Simulation summary

- TlMo3O8 [P-3m1]: r²SCAN density 4.82 g/cm³, energy above competing phases 43 meV/atom, cohesive energy 5.42 eV/atom